DFT results

compound  symmetry  case  method  remark  result
Ba3Sn2  P43212  arsenic on the tin site  r²SCAN with HSE06 band edges  further charges may be stable  trap level E_t − E_v (+1/−1) 0.71 eV; trap depth E_c − E_t (+1/−1) 0.04 eV
Ba3Ca2Si2N6  C2/c  lithium on the calcium site  r²SCAN with HSE06 band edges  further charges may be stable  unpaired-electron count n_unp at a net charge of 0 1; unpaired-electron count n_unp at a net charge of -1 0.00
HfO2  Pca21  F on O's site next to interstitial H  PBE0  -  trap level E_t − E_v (+2/0) 4.21 eV; trap level E_t − E_v (0/−2) 5.74 eV
ordered crystalline InGaZnO4  -  sodium interstitial migration, 1+ charge state  hybrid DFT (HSE06)  this method missed its lab check  migration energy along the [0 1 0] direction 0.73 eV